Computed values

DFT-r2SCAN predicts that Sn_Ti at the (131) twin boundary in C54 TiSi2 (substituting for Ti 1.0 Å from the boundary plane, one solute atom per 0.73 nm², with a the shortest axis and c the longest) (remark: not checked against measurements) has a segregation energy E_seg (zero: solute substituting in bulk TiSi2, negative: bound) of -0.48 eV.

DFT-r2SCAN gives Al substituting for Ti at the coincidence interface of C54 TiSi2(001) with N-terminated wurtzite AlN(000-1) (one solute atom per 0.79 nm², matched at 4:9 surface cells, rotated by 0.1°, AlN strained by 2.5% and 1.9%, with a the shortest axis and c the longest) (remark: not checked against measurements; an idealized interface, with no sites tried inside the AlN) a minimum segregation energy over all sites, relative to a substitutional site in bulk TiSi2 (negative if bound) of -2.11 eV.